DFT results

Compound  Space group  Case  measured  Method  Remark  Result
MgHfSi  P6_3/mmc, no. 194  -  -  r2SCAN+rVV10  -  mean density of states in a window of roughly ±0.2 eV centred on E_F 0.592 states/eV per atom
GeSi2N4  Imma  +1.2% uniaxial strain along [100]  -  GGA-PBEsol  -  lattice constant a 5.651 Å; b-axis length 5.607 Å; lattice constant c 7.879 Å; theoretical density 4.918 g cm⁻³; avg. NN distance r_NN 1.831 Å; minimum first-shell distance around Si 1.787 Å
AlB2  P6/mmm  -  -  GGA-PBEsol  -  V/N 8 Å3/atom
ordered Ge1.5Si1.5N4  P-6, no. 174  (0001) plane strained biaxially by -3%  -  GGA-PBEsol  -  reciprocal of the direction-averaged inverse hole effective mass 1.305 mₑ; energy relative to the unstrained structure 30.50 meV per atom; half-trace of the in-plane stress tensor (compression negative) -14.31 GPa
Pb2ZrTiO6  R3m  -  -  rSCAN  doubtful: it includes the strain energy of another functional's geometry  formation energy per atom -2.6 eV atom⁻¹
ordered GaAs0.5Sb0.5  P3m1, no. 156  -  GaAs0.5Sb0.5 (alloy, F-43m): band gap = 0.81 eV  HSE06+D3(BJ)  -  computed energy band gap 0.0 eV
CdMnS2  I-42d, no. 122  -  -  r2SCAN meta-GGA  -  magnetic moment per atom 0.0 μB/atom
HfTaSi4  P2/c, no. 13  -  -  GGA-PBE  -  mean density of states in a window of roughly ±0.4 eV centred on E_F 0.257 states/eV per atom
CrTiHfN3  P3m1  -  -  GGA-PBEsol  -  mean density of states in a window of roughly ±0.4 eV centred on E_F 0.339 states/eV per atom; largest local spin magnetic moment μ_spin 2.058 μB
NbWCN  Pmm2, no. 25  applied [010]–[001] shear of +4.5%  -  GGA-PBE  -  mean density of states in a window of roughly ±0.2 eV centred on E_F 0.113 states/eV per atom; energy relative to the unstrained structure 14.25 meV per atom; τ 9.269 GPa
ordered Ge0.625Si0.375  P3m1, no. 156  uniaxial [11-20] strain of -1.6%  -  GGA-PBEsol  -  ⟨ε_⊥⟩ 0.327 %
Al2SiO5  C2/c, no. 15  -  Al2SiO5 (sillimanite, Pnma): formation enthalpy = -2587.8 kJ/mol (298 K, adjusted within uncertainties for consistency among polymorphs, calorimetry and phase equilibria)  GGA-PBEsol  -  formation energy per atom -3.0 eV atom⁻¹
PtPb4  Ccce, no. 68  constrained to the PtSn4 lattice  -  rev-vdW-DF2  -  mean density of states in a window of roughly ±0.2 eV centred on E_F 0.382 states/eV per atom
Sr2TiZrO6  P4/mmm  -  -  PET-OMAD-S+D3(BJ) (machine-learned potential)  -  V/N 13 Å3/atom
Eu3B2Se6  C2/c, no. 15  -  -  PBE+U  -  magnetic moment per atom 1.9 μB/atom
zinc-blende SiGe  F-43m  at 2 GPa  -  DFT-LDA  -  lattice constant a 5.456 Å; theoretical density 4.120 g cm⁻³; avg. NN distance r_NN 2.362 Å; minimum first-shell distance around Si 2.362 Å; longest Si–X distance (X = first-shell neighbor) 2.362 Å; ΔV/V -2.194 %